[r²SCAN] ordered GeSe0.25Te0.75 (#6), neutral Se-on-Te antisite (site 1 of 2), periodic cell with 32 atoms: average displacement of first-nearest-neighbor atoms away from the defect site = -0.053 Å, largest displacement magnitude among host-lattice atoms = 0.137 Å
[r2SCAN+SOC] LaPdP (11-20) (#194), 6.3 Å thin film (remark: doubtful: the gap is so narrow that the bands may be crossed or inverted): calculated lowest direct bandgap = 0.111 eV
[r²SCAN] Y2IrIn (P4/mmm), Hg substituting for In, 1 in 8: cell length a = 3.444 Å, unit-cell parameter c = 7.847 Å, average distance from the dopant site to its 14 nearest neighbors = 3.432 Å, change in average atomic volume = -0.452 %
[r²SCAN] Pb5CdSe6 (C2/m), (010) surface, 12.8 Å film: average nearest-neighbor distance ⟨d_NN⟩ = 2.834 Å, film thickness t from the outermost nuclear positions = 10.69 Å, smallest interatomic separation = 2.669 Å
[HSE06] FePdPt3 (#8): formation energy = -0.31 eV per atom
[PET-MAD-S 1.6 (machine-learned potential)] ordered PbSnSe0.5Te1.5 (#166), neutral H interstitial, supercell size: 32 atoms, reference: pure elements: E_form = 1.10 eV
[PBEsol] ordered Hf1.5Zr1.5C2N (#164), O atom occupying a N lattice site, 1 of 6 replaced: density of states N(E) averaged over approximately E_F ± 0.4 eV = 0.200 states/eV per atom
[HSE06] Hf5In3 (Cmmm), neutral In vacancy (next to 10 Hf and 2 In), 32-atom cell: density of states N(E) averaged over approximately E_F ± 0.4 eV = 0.648 states/eV per atom